Computed values

We ran rev-vdW-DF2 with spin-orbit coupling on a 5-layer stack of WS2 in AbA BaB CbC BaB AbA stacking (sites lettered from the bottom, anions in capitals) (remark: not checked against measurements) and found that its mean electrostatic potential at layer 2's atoms minus layer 1's (from the bottom) is 9.0 mV, its mean electrostatic potential at layer 3's atoms minus layer 2's (from the bottom) is 60.5 mV, its mean electrostatic potential at layer 4's atoms minus layer 3's (from the bottom) is -60.5 mV and its mean electrostatic potential at layer 5's atoms minus layer 4's (from the bottom) is -9.0 mV.

When a 5-layer stack of MoS2 in AbA BcB CaC BcB CaC stacking (sites lettered from the bottom, anions in capitals) is calculated with HSE06 on r2SCAN+rVV10 geometries (remark: not checked against measurements), the mean electrostatic potential at layer 2's atoms minus layer 1's (from the bottom) is -43.3 mV, the mean electrostatic potential at layer 3's atoms minus layer 2's (from the bottom) is -50.4 mV, the mean electrostatic potential at layer 4's atoms minus layer 3's (from the bottom) is 49.6 mV and the mean electrostatic potential at layer 5's atoms minus layer 4's (from the bottom) is -56.2 mV.

We ran DFT-LDA on a 4-layer stack of InSe in AbbA BccB AbbA BccB stacking (sites lettered from the bottom, anions in capitals) (remark: not checked against measurements) and found that its mean electrostatic potential at layer 2's atoms minus layer 1's (from the bottom) is 3.6 mV, its mean electrostatic potential at layer 3's atoms minus layer 2's (from the bottom) is 19.7 mV and its mean electrostatic potential at layer 4's atoms minus layer 3's (from the bottom) is -37.2 mV.

We ran r2SCAN+rVV10 on a 5-layer stack of WSe2 in AbA BaB AbA BaB AbA stacking (sites lettered from the bottom, anions in capitals) (remark: not checked against measurements) and found that its mean electrostatic potential at layer 2's atoms minus layer 1's (from the bottom) is 7.1 mV, its electron transfer upward from layer 1 to layer 2 is -0.10 ×10¹² cm⁻², its mean electrostatic potential at layer 3's atoms minus layer 2's (from the bottom) is 0.2 mV, its electron transfer upward from layer 2 to layer 3 is 0.00 ×10¹² cm⁻², its mean electrostatic potential at layer 4's atoms minus layer 3's (from the bottom) is -0.2 mV and its electron transfer upward from layer 3 to layer 4 is 0.00 ×10¹² cm⁻².

We ran DFT-LDA on a 5-layer stack of BN in Ab Bc Cb Ac Ca stacking (sites lettered from the bottom, anions in capitals) (remark: not checked against measurements) and found that its mean electrostatic potential at layer 2's atoms minus layer 1's (from the bottom) is 161.3 mV, its mean electrostatic potential at layer 3's atoms minus layer 2's (from the bottom) is 0.1 mV, its mean electrostatic potential at layer 4's atoms minus layer 3's (from the bottom) is -143.3 mV and its mean electrostatic potential at layer 5's atoms minus layer 4's (from the bottom) is -19.6 mV.

When a 5-layer stack of H-MoTe2 in AbA BcB CaC AbA BcB stacking (sites lettered from the bottom, anions in capitals) is calculated with DFT-LDA (remark: not checked against measurements), the mean electrostatic potential at layer 2's atoms minus layer 1's (from the bottom) is -54.8 mV, the mean electrostatic potential at layer 3's atoms minus layer 2's (from the bottom) is -69.5 mV, the mean electrostatic potential at layer 4's atoms minus layer 3's (from the bottom) is -69.3 mV and the mean electrostatic potential at layer 5's atoms minus layer 4's (from the bottom) is -79.9 mV.

We ran r2SCAN+rVV10 on 4L-MoSe2 (AbA/BcB/CaC/BcB) (sites lettered from the bottom, anions in capitals) (remark: not checked against measurements) and found that its mean electrostatic potential at layer 2's atoms minus layer 1's (from the bottom) is -40.6 mV, its electron transfer upward from layer 1 to layer 2 is 1.41 ×10¹² cm⁻², its mean electrostatic potential at layer 3's atoms minus layer 2's (from the bottom) is -47.6 mV, its electron transfer upward from layer 2 to layer 3 is 1.52 ×10¹² cm⁻², its mean electrostatic potential at layer 4's atoms minus layer 3's (from the bottom) is 38.4 mV and its electron transfer upward from layer 3 to layer 4 is -1.41 ×10¹² cm⁻².